Simulation summary

Formula, Symmetry, Case, Method, Remark, Result
Ag₅Sr, "F-43m, no. 216", -, r²SCAN-L, -, density of states within about 0.4 eV of the Fermi energy 0.421 states/eV per atom
NiCoIr₂, "I4/mmm, no. 139", "Zn substitutional on Co (Zn_Co), 20% Zn", HSE, -, density of states within about 0.4 eV of the Fermi energy 0.476 states/eV per atom; near-EF spin polarization -19.97 %; max. atomic spin moment ms 2.347 Bohr magnetons
Ni₁₂U₂P₇, "P-6, no. 174", -, GGA-PBEsol, doubtful, density of states within about 0.4 eV of the Fermi energy 1.022 states/eV per atom
aluminium (Al), "I4/mmm, no. 139", -, LDA, -, density of states within about 0.4 eV of the Fermi energy 0.385 states/eV per atom